First-principles data

formula & symmetry & functional & index of refraction & birefringence δ \\
\hline
As1 P1 Pd1 & No. 5 & r2SCAN, of the electrons alone, at long wavelengths & 4.533 & 0.458 \\